SOGGA run on BaCaGe (Pnma, no. 62), (100) face, 8.5 Å film (remark: doubtful: it includes the strain energy of another functional's geometry) finished: surface energy γ = 0.89 J m⁻²
r²SCAN run on Sc5Co2Te (Fmmm, no. 69) finished: density of states within about 0.4 eV of the Fermi energy = 0.876 states/eV per atom
GGA-PBEsol run on NaRhS2 (R-3m, no. 166), neutral rhodium on the sulfur site, 28-atom cell finished: total spin magnetic moment of the cell = 1 μ_B, highest spin moment of any atom = 0.547 μ_B
r2SCAN+SOC run on Hf2ZrN (Cmmm, no. 65) finished: density of states within about 0.2 eV of the Fermi energy = 0.421 states/eV per atom, average Fermi velocity = 4.217 10⁵ m/s